First-principles data

diamond cubic Si in Fd-3m, Mo on Si's site, charge -1, spin 1/2, about D2d symmetry, nucleus: Si with 4 Si at 2.35 to 2.36 Å, 3.87 Å from the atom with the most spin, mean of 8 alike by DD-PBE0 on HSE06 geometries (remark: the isotropic part lacks core polarization) => isotropic part of the ²⁹Si hyperfine tensor -0.01 MHz, anisotropic ²⁹Si hyperfine constant b (A∥ = a + 2b) -0.82 MHz